Simulation summary

Calculations on ordered Ba₀.₅Ca₀.₅Hf₀.₅Zr₀.₅O₃ (I4̄) with GGA-PBEsol yield a volume of 13.7 Å³ per atom.

With PET-MAD-S 1.6 (machine-learned potential), we obtain for In4AlAs5 (R3m) a volume of 27.3 Å³ per atom.